Simulation summary

Formula & Space group & System & Method & Remark & Result \\
\hline
KLaTe₂ & No. 166 & potassium-site barium (Ba_K), Δμ at the growth limit of lowest defect ΔHf & r2SCAN+rVV10 with HSE06 band edges & - & defect formation energy with EF halfway between the VBM and CBM -0.67 eV \\
Cu₉O₂(PO₄)₄(OH)₂(001) surface & No. 2 & O (out of CuO) termination above CuO, P (out of OP), a half layer of O, a half layer of O, O (out of OP), H, Cu, Cu (out of CuO) and O, from the bulk band edges & r²SCAN & - & valence band maximum below the vacuum level 6.8 eV \\
HgZn3Te4 & Pmn21 & Te on Hg's site, in the growth that favours it most & r2SCAN+rVV10 with HSE06 band edges & further charges may be stable & defect formation energy with EF halfway between the VBM and CBM 1.48 eV \\
LaMgPtGe₂(001) surface & No. 119 & a half layer of La termination above Ge & r²SCAN & - & average surface stress (fxx + fyy)/2 (positive in tension) 0.9 N/m \\
β-CuB₄O₇(010) surface & - & O termination above 2 B (out of B₂O₄), Cu, 4 O (out of B₂O₄) and 2 O & r²SCAN & - & γ_surf 0.6 J/m² \\
BaLaAuTeSe₂ & No. 63 & missing selenium atom (v_Se), Δμ at the growth limit of lowest defect ΔHf & r2SCAN+rVV10 with HSE06 band edges & further charges may be stable & defect formation energy with EF halfway between the VBM and CBM 1.83 eV \\
RbLiMoO₄ & No. 9 & missing lithium atom (v_Li) & r2SCAN with HSE06 band edges & - & unpaired-spin count for q = +1 0.00; unpaired-spin count for q = 0 1; unpaired-spin count for q = -1 0.00 \\
Sb₂TeSe₂(0001) surface & No. 166 & Se termination above Sb & r2SCAN+rVV10 & - & outward shift δz of outer Se atoms with respect to mid-slab -0.01 Å \\
ZnIn₂TeSe₃ & No. 1 & zinc-site aluminum (Al_Zn), Δμ at the growth limit of lowest defect ΔHf & r2SCAN+rVV10 with HSE06 band edges & - & defect formation energy with EF halfway between the VBM and CBM 0.12 eV \\
MgBeSn₂As₄ & No. 82 & arsenic-site oxygen (O_As) & r2SCAN+rVV10 with HSE06 band edges & - & zero-phonon line (ZPL) for electron capture at q = 0 0.81 eV; relaxation energy for electron capture in charge state 0 0.44 eV; mean phonon energy of the q → q − 1 electron-capture transition with q = 0 24 meV; Huang–Rhys factor S (lower bound, electron capture, q = 0) 18.3; classical barrier for electron capture by multiphonon emission at a center of charge 0 0.07 eV \\
Cs₂Cu₃ZrF₁₂(0001) surface & No. 166 & 3 F termination above 3 Cu, from the bulk band edges & r²SCAN & - & valence band maximum below the vacuum level 6.4 eV \\
B-Ta2O5 & C2/c & interstitial Pd & r2SCAN with HSE06 band edges & further charges may be stable & trap level Et − Ev (0/1+) 2.84 eV; trap depth Ec − Et (0/1+) 1.86 eV \\